Computed values

When monoclinic Pb<sub>2</sub>BiNbO<sub>6</sub> (space group #12) is calculated with DFT-HSE06, the mean atomic volume is 15.0 Å3/atom. We ran DFT-PBEsol on orthorhombic Ru<sub>2</sub>CoNiSi<sub>4</sub> (space group #65) (+1.5% equibiaxial strain in (010)) (remark: doubtful: the average over energy may be far from the value at the Fermi level itself, and can even change the other way) and found that its DOS within ~0.2 eV of E<sub>F</sub> is 0.666 states/eV per atom. When Sc3Zr3MnSb2 (space group P-62m) (at 3 GPa) is calculated with vdW-DF2 (remark: doubtful: the result may owe much to the strain of another method's geometry), the net magnetization is 0.00 μ_B/atom. When monoclinic Ag<sub>5</sub>S<sub>2</sub>Cl (space group #12) is calculated with DFT-HSE06, the volumetric mass density is 6.167 g/cm³, the nearest-neighbor distance averaged over all atoms is 2.528 Å, the lattice parameter a is 6.864 Å, the b-axis lattice constant is 6.948 Å, the unit-cell parameter c is 7.988 Å and the interaxial angle β in the conventional cell is 115.4 degrees. When calcite-type indium orthoborate (+2% uniaxial deformation along [1-100]) is calculated with DFT-r2SCAN, the electron band mass is 0.44 m_0. We ran PET-MAD-S 1.6 (machine-learned potential) on monoclinic InPbSb (space group #8) and found that its θ<sub>D</sub>^el is 141.2 K. When orthorhombic lithium uranate (space group #65) is calculated with r2SCAN+D4, the calculated E<sub>g</sub> (direct) is 2.199 eV. When rhombohedral Sc<sub>2</sub>In<sub>2</sub>BN<sub>5</sub> (space group #160) is calculated with mBJ, the electron band mass is 0.49 m_0.